Calculated properties

[r2SCAN] LaTa3O9 (space group P21/m, no. 11): E_coh (SOC) = 7.31 eV atom⁻¹
[r2SCAN] Ca4IrO6 (space group R-3c, no. 167): E_coh (SOC) = 5.50 eV atom⁻¹
[r2SCAN] YScWO6 (space group P-31c, no. 163): E_coh (SOC) = 6.86 eV atom⁻¹
[r2SCAN] Ca3WN4 (space group Pnma): E_coh (SOC) = 5.39 eV atom⁻¹